Simulation summary

Compound	Symmetry	Method	Density of states at the Fermi energy [per eV per atom]
W2Cr3Fe	R-3m	r2SCAN	0.92